Simulation summary

Compound, Space group, Case, Functional, Remark, Result
MnTe, P63/mmc, -, PBEsol, doubtful, electronic density of states near the Fermi level (within about 0.2 eV) 0.452 states/eV per atom
rhombohedral Pt₃Al₄, R3̄m, at the lattice parameters of Rh₃Al₄, HSE06, -, electronic density of states near the Fermi level (within about 0.2 eV) 0.234 states/eV per atom
Ba2Zn2GeSn, P-6m2, -1.5% uniaxial strain along [0001], PBEsol, -, "electronic density of states near the Fermi level (within about 0.2 eV) 0.289 states/eV per atom; uniaxial stress (+ tensile, − compressive) -0.808 GPa"
orthorhombic Sr₄Rh₃P, Pmm2, -, HSE06, -, electronic density of states near the Fermi level (within about 0.2 eV) 0.316 states/eV per atom
orthorhombic RuNi₄, Immm, -, r²SCAN, "doubtful: the average over energy may be far from the value at the Fermi level itself, and can even change the other way", electronic density of states near the Fermi level (within about 0.2 eV) 1.460 states/eV per atom
HfAl4C5, R-3m, on the lattice of HfTi4C5, PBEsol, -, electronic density of states near the Fermi level (within about 0.2 eV) 0.502 states/eV per atom
tetragonal PbPdBN, P4/nmm, -, r²SCAN, -, electronic density of states near the Fermi level (within about 0.2 eV) 0.150 states/eV per atom
tetragonal WCo₂Zn, P4/mmm, biaxially strained by -2.4% in the (001) plane, PBEsol, -, electronic density of states near the Fermi level (within about 0.2 eV) 0.776 states/eV per atom; average Fermi velocity 3.726 10⁵ m/s; mean biaxial stress (tension positive) -7.917 GPa
orthorhombic Au₂GaSn₂, Cmc2₁, "+2.4% strain along the [010] axis, no transverse cell relaxation", LDA, -, electronic density of states near the Fermi level (within about 0.2 eV) 0.261 states/eV per atom
rhombohedral Ir₃Sn₄, R3̄m, -, LDA, -, electronic density of states near the Fermi level (within about 0.2 eV) 0.426 states/eV per atom
tetragonal Fe₃Co₄Ga, P4/mmm, -, WC, -, electronic density of states near the Fermi level (within about 0.2 eV) 0.570 states/eV per atom; spin polarisation in the vicinity of the Fermi level -37.06 %; maximum local spin moment 2.743 Bohr magnetons
monoclinic Mo₂TaNbAs₆, Cm, at p = 3 GPa, r²SCAN, -, electronic density of states near the Fermi level (within about 0.2 eV) 0.423 states/eV per atom
orthorhombic Mn₂CoPt₂Pd₃, Amm2, -, PBEsol, -, electronic density of states near the Fermi level (within about 0.2 eV) 1.084 states/eV per atom; spin polarisation in the vicinity of the Fermi level -8.21 %; maximum local spin moment 3.624 Bohr magnetons
orthorhombic MnFe₂, Fmmm, biaxially strained by +1.6% in the (001) plane, LDA (VWN), -, electronic density of states near the Fermi level (within about 0.2 eV) 1.317 states/eV per atom; average Fermi velocity 2.839 10⁵ m/s; spin polarisation in the vicinity of the Fermi level 44.00 %; maximum local spin moment 2.053 Bohr magnetons
fcc Ir, -, -, optB88-vdW, -, electronic density of states near the Fermi level (within about 0.2 eV) 0.981 states/eV per atom; average Fermi velocity 7.550 10⁵ m/s
hexagonal Ti₂SnO, P6₃/mmc, -, r²SCAN, -, electronic density of states near the Fermi level (within about 0.2 eV) 0.600 states/eV per atom
tetragonal Br, I4/mmm, -, rVV10, -, electronic density of states near the Fermi level (within about 0.2 eV) 0.465 states/eV per atom; average Fermi velocity 11.95 10⁵ m/s
orthorhombic Pb₂Hg₃S₂Te₃, Imm2, at p = 6 GPa, PBEsol, -, electronic density of states near the Fermi level (within about 0.2 eV) 0.298 states/eV per atom
NiAs-type NbS, -, "+3% strain along the [11̄00] axis, no transverse cell relaxation", LAK, -, electronic density of states near the Fermi level (within about 0.2 eV) 0.654 states/eV per atom; average Fermi velocity 5.496 10⁵ m/s
TiZrPtS6, P3m1, at 3 GPa, rev-vdW-DF2, -, electronic density of states near the Fermi level (within about 0.2 eV) 0.183 states/eV per atom
VMnFeZn, F-43m, -, PBEsol, doubtful, electronic density of states near the Fermi level (within about 0.2 eV) 0.863 states/eV per atom; average Fermi velocity 1.821 10⁵ m/s; spin polarisation in the vicinity of the Fermi level -84.24 %; GH 79.67 GPa; Young's modulus (Voigt–Reuss–Hill average) 211.2 GPa; elastic stiffness constant C11 256.3 GPa
PdAuAg2Bi6, P2, -, SCAN, -, electronic density of states near the Fermi level (within about 0.2 eV) 0.407 states/eV per atom
Co2Pt3Ni2, I4mm, -, r²SCAN, -, electronic density of states near the Fermi level (within about 0.2 eV) 0.953 states/eV per atom; spin polarisation in the vicinity of the Fermi level -64.99 %; maximum local spin moment 2.134 Bohr magnetons
hexagonal YC, P6₃/mmc, -, HISS+SOC, -, electronic density of states near the Fermi level (within about 0.2 eV) 0.726 states/eV per atom; average Fermi velocity 3.377 10⁵ m/s; energy per atom referenced to the Cmcm structure 452.6 meV per atom
orthorhombic NbW₂Pt₂Al₄, C222, at p = 4 GPa, r²SCAN, "doubtful: the average over energy may be far from the value at the Fermi level itself, and can even change the other way", electronic density of states near the Fermi level (within about 0.2 eV) 0.627 states/eV per atom
Ni2SSe2, R-3m, at 6 GPa, HSE06, -, electronic density of states near the Fermi level (within about 0.2 eV) 0.430 states/eV per atom
orthorhombic Mg₄La₂PtCd, Amm2, -, HSE06, -, electronic density of states near the Fermi level (within about 0.2 eV) 0.502 states/eV per atom; GH 23.55 GPa; Young's modulus (Voigt–Reuss–Hill average) 61.03 GPa; ν (Hill average) 0.295; isotropic aggregate VP 3.795 km/s; polycrystalline transverse sound velocity 2.045 km/s
cubic ZrIrCo₄, F4̄3m, "+1.5% strain along the [001] axis, no transverse cell relaxation", HISS, -, electronic density of states near the Fermi level (within about 0.2 eV) 0.227 states/eV per atom; spin polarisation in the vicinity of the Fermi level -66.85 %; maximum local spin moment 2.254 Bohr magnetons
tetragonal Pb₂Cr₃As₂O₂, I4̄m2, biaxially strained by -2% in the (001) plane, r²SCAN, doubtful: it relaxed to a cell whose proportions differ from the given one's by over 8%, electronic density of states near the Fermi level (within about 0.2 eV) 0.382 states/eV per atom; spin polarisation in the vicinity of the Fermi level 35.63 %; maximum local spin moment 3.450 Bohr magnetons; energy relative to the unstrained structure 5.967 meV per atom; mean biaxial stress (tension positive) -2.593 GPa
tetragonal Sr₂PtCoSi₂, P4̄m2, biaxially strained by -0.8% in the (001) plane, PBEsol, -, electronic density of states near the Fermi level (within about 0.2 eV) 0.428 states/eV per atom; energy relative to the unstrained structure 0.966 meV per atom; mean biaxial stress (tension positive) -1.013 GPa
tetragonal Cr₃Ga₂, P4/mbm, -, PBEsol, not the ground state, electronic density of states near the Fermi level (within about 0.2 eV) 1.128 states/eV per atom; spin polarisation in the vicinity of the Fermi level 35.28 %; maximum local spin moment 0.843 Bohr magnetons
rhombohedral Eu₃SnZnTe₅, R3m, biaxially strained by -1.5% in the (0001) plane, r²SCAN, "doubtful: the average over energy may be far from the value at the Fermi level itself, and can even change the other way", electronic density of states near the Fermi level (within about 0.2 eV) 0.883 states/eV per atom; spin polarisation in the vicinity of the Fermi level 96.16 %